Simulation summary

Within HSE06, a substitutional Cl impurity at the O site in β-GaNaO2 (site 4a at 0.11 0.16 0.44) is found to have a (+/0) donor level above the valence band of 4.53 eV and a (+/0) donor level below the conduction band of 0.13 eV. Te vacancy in 2H-MoTe2 (P63/mmc) was studied in r2SCAN+rVV10 with HSE06 band edges, where its ZPL energy for hole capture by the -1 charge state equals 0.85 eV, its dFC (hole capture, initial charge state -1) equals 0.09 eV, its emission peak energy for radiative hole capture in charge state -1 equals 0.77 eV and its photoluminescence linewidth at 300 K for recombination of a valence-band hole with the defect in charge state -1 equals 0.16 eV. Within r2SCAN with HSE06 band edges, antisite Ge on the Cd sublattice in orthorhombic CdAg2GeS4 (Pmn2_1, No. 31) (remark: further charges may be stable) is found to have a zero-phonon line for electron capture in charge state +2 of 1.17 eV, a lattice relaxation energy for electron capture by the +2 charge state of 0.55 eV, a ⟨ħω⟩ (e⁻ capture, initial q = +2) of 29 meV, a Huang–Rhys factor (lower bound) for electron capture in the +2 charge state of 19.2, a classical barrier for nonradiative electron capture in the +2 charge state of 0.17 eV and a free-to-bound emission peak (radiative electron capture, initial q = +2) of 0.62 eV. Within r2SCAN+rVV10, monoclinic C8HN4O2Rb(100) surface (P2_1/c, No. 14) (top layer OH, then RbCN2, from the bulk band edges) is found to have a valence band maximum below the vacuum level of 5.56 eV. A random alloy of GdAl0.125Ga0.875O3 (Pnma) was studied in r2SCAN, where its formation energy from the elements equals -3.02 eV atom⁻¹. Within r2SCAN, monoclinic Cr2NiS4 (C2/m, No. 12) is found to have a mean atomic volume of 16.1 A^3/atom. Within r2SCAN+rVV10 with HSE06 band edges, a substitutional Mg impurity at the In site in rhombohedral AlInAs2 (R3m, No. 160) (in the growth that favours it most) is found to have a defect formation enthalpy with the Fermi energy at midgap of 0.25 eV. The (111) surface of spinel ZnGa2O4 (Fd-3m) (ending in half a plane of Ga over Zn, from the bulk band edges) was studied in HSE06, where its CBM depth below vacuum equals 1.63 eV. Within r2SCAN, cubic Y4C3(100) surface (I-43d, No. 220) (top layer half a layer of C, then 2 Y) is found to have a directionally averaged tensile surface stress of 1.2 N/m. Within r2SCAN with HSE06 band edges, a vacancy on the Cd sublattice in rhombohedral GaCdPS (R3m, No. 160) (remark: further charges may be stable) is found to have a zero-phonon line for electron capture in charge state -1 of 0.98 eV, a lattice relaxation energy for electron capture by the -1 charge state of 0.55 eV, a ⟨ħω⟩ (e⁻ capture, initial q = -1) of 23 meV, a Huang–Rhys factor (lower bound) for electron capture in the -1 charge state of 24.0, a classical barrier for nonradiative electron capture in the -1 charge state of 0.08 eV and a free-to-bound emission peak (radiative electron capture, initial q = -1) of 0.43 eV. Within r2SCAN with HSE06 band edges, a substitutional vanadium impurity at the Cu site in orthorhombic HgCu2SiSe2S2 (Fmm2, No. 42) (remark: further charges may be stable) is found to have an unpaired electron count at charge +2 of 2 and an unpaired electron count at charge +1 of 3. Within r2SCAN, niningerite (MgS) is found to have an energy above the convex hull of 0.0 meV atom⁻¹, a cohesive energy per atom of 4.01 eV atom⁻¹ and a calculated density of 2.66 g/cc. In the lab, MgS (Fm-3m) shows a cohesive energy of 739 kJ/mol (heats of formation) and a density of 2.68 g/cm³ (cubic, theoretical density). Within r2SCAN, a self-trapped hole in Sr5Ti2N6 (C2/c) is found to have a self-trapping energy of 0.13 eV, a trap level above the valence band edge of 0.60 eV and a lattice deformation energy of 0.47 eV. Within r2SCAN, diffusion of interstitial Ca in hexagonal WS2 (P6_3/mmc, No. 194) (bulk 2H, 2+ charge state) (remark: r2SCAN's barrier changed by -0.29 eV from the smaller supercell to the larger, so it may not be converged in the cell's size) is found to have a (0 0 1) in-plane migration barrier of 1.59 eV. Within r2SCAN, tetragonal Al21Pd8(100) surface (I4_1/a, No. 88) (top layer Pd, then Pd and PdAl3 and, on the other side, top layer PdAl3, then 2 Al) is found to have a mean surface energy γ of 1.31 J/m² and a tensile surface stress averaged over both faces and all in-plane directions of 1.9 N/m. Within r2SCAN with HSE06 band edges, As vacancy in Zn2Si2SbAs3 (C2) (site 4c at 0.25 0.27 0.74, in the growth that favours it most) (remark: further charges may be stable) is found to have a defect formation energy of the +1 charge state for EF at the valence band edge of 1.94 eV, a defect formation energy of the 0 charge state for EF at the valence band edge of 2.70 eV, a defect formation energy of the -1 charge state for EF at the valence band edge of 2.80 eV, a defect formation energy of the -2 charge state for EF at the valence band edge of 3.83 eV and a defect formation energy of the -3 charge state for EF at the valence band edge of 5.25 eV. Within r2SCAN with HSE06 band edges, interstitial H in CuBeGaSe3 (Cm) (in the growth that favours it most) is found to have a defect formation enthalpy with the Fermi energy at midgap of 1.87 eV. Within r2SCAN with HSE06 band edges, a substitutional Ni impurity at the Hf site in baddeleyite-type HfO2 is found to have a zero-phonon line for electron capture in charge state -1 of 3.88 eV, a lattice relaxation energy for electron capture by the -1 charge state of 1.03 eV, a ⟨ħω⟩ (e⁻ capture, initial q = -1) of 69 meV, a Huang–Rhys factor (lower bound) for electron capture in the -1 charge state of 15.0, a classical barrier for nonradiative electron capture in the -1 charge state of 1.96 eV and a free-to-bound emission peak (radiative electron capture, initial q = -1) of 2.84 eV. Within r2SCAN, orthorhombic Pt2Ta(001) surface (Cmcm, No. 63) (top layer Pt2Ta, then Pt2Ta) is found to have a directionally averaged tensile surface stress of 3.3 N/m. monoclinic SrVP2O8(11-1) surface (C2/m, No. 12) (top layer O, then half a layer of Sr and PO, from the bulk band edges) was studied in r2SCAN+U, where its valence band maximum below the vacuum level equals 6.89 eV. The (001) surface of La2Pt3CuSi4 (P-4m2) (ending in half a plane of La over Si) was studied in r2SCAN, where its vacuum work function equals 2.31 eV. A substitutional N impurity at the O site in trigonal NbBaSbO6 (P-31c, No. 163) was studied in r2SCAN with HSE06 band edges, where its photoluminescence linewidth at 300 K for recombination of a valence-band hole with the defect in charge state -1 equals 0.64 eV. Within r2SCAN with HSE06 band edges, antisite Cu on the As sublattice in aktashite (Hg3Cu6As4S12) (site 9b at 0.17 0.12 0.99, in the growth that favours it most) (remark: further charges may be stable) is found to have a defect formation energy of the -1 charge state for EF at the valence band edge of 1.27 eV, a defect formation energy of the -2 charge state for EF at the valence band edge of 2.25 eV, a defect formation energy of the -3 charge state for EF at the valence band edge of 3.85 eV and a defect formation energy of the -4 charge state for EF at the valence band edge of 4.88 eV. tetragonal In3Sr5(001) surface (I4/mcm, No. 140) (top layer half a layer of In, then 2 Sr) was studied in r2SCAN, where its outward shift δz of outer In atoms with respect to mid-slab equals -0.93 Å.